First-principles data

Task: estimate the HSE06+D3 result for Tl4SnSe3 (I4/mcm, no. 140).
Answer: density 9.19 g/cm³ and energy above competing phases 20 meV/atom
In the lab, Tl4SnSe3 (P4/ncc) shows a density of 8.25 g/cm³ (directly measured).

Task: estimate the an optimally tuned hybrid with spin-orbit coupling result for GeSi2O6 (C2, no. 5).
Answer: calculated band gap 8.9 eV

Task: estimate the r²SCAN+rVV10 result for Ni2HfTe3 (P21/m, no. 11).
Answer: energy of formation -0.5 eV per atom

Task: estimate the HISS result for K4Co3FeO8 (P4mm, no. 99).
Answer: calculated band gap by HISS 4.05 eV and calculated excess of the least direct gap over the band gap by HISS 0.02 eV